GeSSe₇Sn₃ in Cm, sheet, 1 layer | HSE06+D3 | calculated energy band gap: 1.3 eV
InSr₂ in P31m | MS-B86bl | DOS near EF (about ±0.4 eV): 0.896 states/eV per atom
Rb2MgFeH6 in P-3m1, neutral H vacancy, 60-atom cell | SCAN+rVV10 | calculated widest DOS gap near the Fermi level EF: 1.119 eV | calculated energy separation between the highest filled and lowest empty states: 1.119 eV
CuPd₂Pt in Cmcm, (001) surface, 7.6 Å film | HSE12s (remark: doubtful: it includes the strain energy of another functional's geometry) | surface energy: 1.5 J m⁻²
FeLa₂O₆Sn in R3̄, yttrium substituting for lanthanum (Y_La), 1 in 6 | r2SCAN meta-GGA (remark: not the ground state) | unit-cell edge length a: 5.778 Å | lattice constant c: 13.49 Å | mean dopant–neighbour distance over the 3 closest atoms: 2.261 Å | volumetric strain based on volume per atom: -0.527 %
Se₄Zr₅ in I4/m, (001) surface, 5.4 Å film | HSE06 hybrid DFT (remark: doubtful: it includes the strain energy of another functional's geometry) | surface energy: 1.2 J m⁻²
Ba₅In₄Mg₄ in P1̄, neutral hydrogen at an interstitial site (Hᵢ), 26-atom cell, from the pure elements | r2SCAN+SOC (remark: doubtful: it includes the strain energy of another functional's geometry) | E_form: -0.8 eV
B₄CeNi in I4/mmm, neutral nickel vacancy (V_Ni), 24-atom cell, from the pure elements | r2SCAN meta-GGA | E_form: 2.4 eV